LaBS3 (Pna21) / r2SCAN / highest polar longitudinal frequency 886 cm-1
MgZnO2 (P3m1) / r2SCAN / highest polar longitudinal frequency 666 cm-1
SrAl2Ge2O8 (P-3) / r2SCAN / highest polar longitudinal frequency 1148 cm-1
SiAs4Se8 (F-43m) / r2SCAN and r2SCAN+rVV10 / highest polar longitudinal frequency 389 cm-1